Calculated properties

monoclinic HfO2 [P2_1/c], Si–Sn defect pair (Si_Hf–Sn_Hf), charge +1, spin 1/2, about C1 symmetry, nucleus: Sn with 6 O at 1.99 to 2.11 Å, part of the defect, 4.86 Å from the atom with the most spin by PBEsol on HSE06 geometries => atomic spin population (Voronoi partitioning) 0.000 electrons